LDA on r²SCAN+rVV10 geometries predicts that an orthorhombic (Pca2_1) ZrO2(001) ferroelectric capacitor with W(110) electrodes at zero bias (8 cation planes thick, bcc W strained to fit the film, abrupt single-domain model, polarization counted from cubic fluorite, with 1 O removed for each outermost cation at its top interface, polarized toward the top interface) (remark: not checked against measurements) has a top-interface CBO shift from the stoichiometric-interface value of -1.23 eV.